First-principles data

r2SCAN+rVV10 gives tetragonal Cd1 K1 Sb1 (P4/nmm) a density of 4.82 g/cm³, an energy above competing phases of 6 meV/atom and a cohesive energy of 2.19 eV/atom. r2SCAN gives full-Heusler Fe2TaAl (Fm-3m) a calculated least direct gap of 0.78 eV. r2SCAN+rVV10 predicts that SrCuZnAs2 (P3m1) (no spin) has an energy of formation of -0.64 eV per atom. r2SCAN+rVV10 gives monoclinic C2H4O2SeS (110) (Pc) a surface energy of 0.23 J/m². r2SCAN gives triclinic As12 Be8 Ge1 P4 Sn7 (210) (P1) a surface energy of 0.87 J/m². r2SCAN gives Pb2MgReO6 (Fm-3m) a volume of 12.6 Å³ per atom. r2SCAN+rVV10 gives orthorhombic Mg2 Sc3 Tc1 (001) (Cmmm) a surface energy of 1.04 J/m². r2SCAN predicts that the (101) surface of Y2Ir2Ge (Immm) has a surface energy of 1.37 J/m². r2SCAN gives orthorhombic Ga1 Mn6 V5 (Immm) an energy of formation of -0.26 eV per atom. r2SCAN gives monoclinic Ir1 O4 Tm1 (P2/c) a shear modulus of 52 GPa and a Young's modulus of 142 GPa. DD-r2SCANH with spin-orbit coupling gives rhombohedral As4 Ga4 S1 Zn1 (R3m) an excess of the least direct gap over the band gap by DD-r2SCANH of 0.00 eV. r2SCANh predicts that monoclinic Bi4 O18 Si5 Sn1 (Pm) has a volume of 14.3 Å³ per atom.